Simulation summary

GaN (gallium nitride), Mn dopant on a Ga site paired with a Si dopant on a Ga site, charge 0, spin 5/2, about Cs symmetry, nucleus: Ga with 4 N at 1.91 to 1.96 Å, 3.2 Å from the atom with the most spin, mean of 2 alike / DD-PBE0 on HSE06 geometries (remark: the isotropic part lacks core polarization) / isotropic ⁶⁹Ga hyperfine coupling a: 8.60 MHz / axial ⁶⁹Ga hyperfine coupling b (A∥ = a + 2b): 0.59 MHz
β-Ga₂O₃ [No. 12], Al dopant on a Ga site paired with a Ca dopant on a Ga site, charge +1, spin 1, on the Ga site with 6 O at a mean 2.00 Å and the Ga site with 6 O at a mean 2.00 Å, about C1 symmetry, nucleus: Ga with 4 O at 1.80 to 1.90 Å, 1.9 Å from the atom with the most spin / HSE (remark: the isotropic part lacks core polarization) / isotropic ⁶⁹Ga hyperfine coupling a: -37.8 MHz / axial ⁶⁹Ga hyperfine coupling b (A∥ = a + 2b): 0.98 MHz
zinc-blende GaAs [F-43m], Zr on Ga's site, charge 0, spin 1/2, about D2 symmetry, nucleus: Ga with 4 As at 2.44 to 2.45 Å, 8.04 Å from the atom with the most spin, mean of 4 alike / HSE (remark: the isotropic part lacks core polarization) / isotropic ⁶⁹Ga hyperfine coupling a: 5.68 MHz / axial ⁶⁹Ga hyperfine coupling b (A∥ = a + 2b): 0.23 MHz